DFT results

According to DFT-r2SCAN, La5Co2Te (space group I4/mcm) has a ρ_calc of 6.95 g/cc. According to r²SCAN+rVV10, C₁₈H₁₂Cl₂MnN₆ (space group P1̄, No. 2) has a magnetization M of 0.00 μB/atom. According to r²SCAN+rVV10, C15H21BrO2 (space group P21) has a density of states effective mass for electrons of 7.5 m₀, a N_c at room temperature of 5.2e+20 cm⁻³, an energy difference between the first and second conduction bands of 0.00 eV, an effective hole mass of 6.2 m₀, a hole density-of-states effective mass of 5.0 m₀ and a 300 K effective density of valence-band states N_V of 2.8e+20 cm⁻³. According to DFT-r2SCAN, the Ca-Ag-Cd compound Ca₅Ag₂Cd (space group I4/mcm, No. 140) has a mean Bader charge on calcium atoms of 1.25 e, a mean Bader charge on silver atoms of -1.80 e and a mean Bader charge on cadmium atoms of -2.66 e.